Formula	Case	Method	Remark	Static isotropic electronic polarizability α_iso [Å^3]
gaseous [CuF]2	name: copper monofluoride dimer	ωB97M-V without VV10//ωB97X-D3(BJ)	not checked against measurements	6.50